Calculated properties

GGA-PBEsol predicts that tetragonal MgAgZn2 (No. 123) (in the unit cell of MgPdZn2) (remark: doubtful) has a resistivity times mean free path, ρλ (in the basal plane) of 7.846 10⁻¹⁶ Ω m².
r²SCAN gives rhombohedral Ag2SnSb (No. 160) a resistivity times mean free path, ρλ (in the basal plane) of 15.26 10⁻¹⁶ Ω m² and a resistivity times mean free path, ρλ (along c) of 10.54 10⁻¹⁶ Ω m².
GGA-PBEsol predicts that tetragonal MgTi2Pd3 (No. 123) has a resistivity times mean free path, ρλ (in the basal plane) of 9.130 10⁻¹⁶ Ω m², a resistivity times mean free path, ρλ (along c) of 8.562 10⁻¹⁶ Ω m², a Poisson's ratio (Hill average) of 0.328, a longitudinal speed of sound in a polycrystal of 5.181 km/s, a transverse speed of sound in a polycrystal of 2.619 km/s and an elastic Debye temperature of 353.0 K.
r²SCAN gives body-centered cubic lithium (-2.4% [001] uniaxial strain) a resistivity times mean free path, ρλ (in the basal plane) of 9.683 10⁻¹⁶ Ω m², a resistivity times mean free path, ρλ (along c) of 9.655 10⁻¹⁶ Ω m², an energy relative to the unstrained cell of -0.139 meV/atom and a uniaxial stress, positive in tension of 0.089 GPa.
GGA-PBEsol predicts that rhombohedral SrCu2Ge (No. 166) (in the unit cell of SrCu2Sn) has a resistivity times mean free path, ρλ (in the basal plane) of 17.49 10⁻¹⁶ Ω m² and a resistivity times mean free path, ρλ (along c) of 39.95 10⁻¹⁶ Ω m².
GGA-PBEsol gives tetragonal TaRu2 (No. 139) a resistivity times mean free path, ρλ (in the basal plane) of 6.608 10⁻¹⁶ Ω m² and a resistivity times mean free path, ρλ (along c) of 16.80 10⁻¹⁶ Ω m².
GGA-PBEsol predicts that tetragonal GaAl2N2As (No. 119) has a resistivity times mean free path, ρλ (in the basal plane) of 24.97 10⁻¹⁶ Ω m², a resistivity times mean free path, ρλ (along c) of 420.6 10⁻¹⁶ Ω m², a Poisson's ratio (Hill average) of 0.314, a Vickers hardness (empirical estimate) of 8.473 GPa, a longitudinal speed of sound in a polycrystal of 6.824 km/s and a transverse speed of sound in a polycrystal of 3.553 km/s.
GGA-PBEsol predicts that tetragonal MgLaY (No. 107) has a resistivity times mean free path, ρλ (in the basal plane) of 13.66 10⁻¹⁶ Ω m², a resistivity times mean free path, ρλ (along c) of 24.03 10⁻¹⁶ Ω m², a Poisson's ratio (Hill average) of 0.279, a longitudinal speed of sound in a polycrystal of 3.705 km/s, a transverse speed of sound in a polycrystal of 2.053 km/s and an elastic Debye temperature of 219.1 K.